{"formula": "hexagonal trivanadium tetrasulfide", "sg": "P6_3/m", "case": "Mo_V defect, substitution level 1/12", "xc": "LDA", "density of electronic states g(E) within roughly 0.4 eV on either side of the Fermi level [states/eV per atom]": 0.545}
{"formula": "rhombohedral SnIn2SrO6", "sg": "R3", "case": "In_Sn⁰ defect, 40-site supercell", "xc": "PBEsol", "theoretical maximum bandgap in the neighbourhood of the Fermi energy [eV]": 1.420, "theoretical HOMO-LUMO gap [eV]": 0.000}